Computed values

| Crystal | Functional | Remark | Acceptor ionization energy [eV] |
|---|---|---|---|
| SnS doped with sodium (10^20.4 cm⁻³) and antimony (10^20.5 cm⁻³) and annealed at 275 °C following growth at 700 °C in 10^−2.5 bar of hydrogen with anion share 1 | HSE (33% exact exchange) | hydrogen from H2 or its compound with the anion, whichever gives it the lower chemical potential | 0.00140 |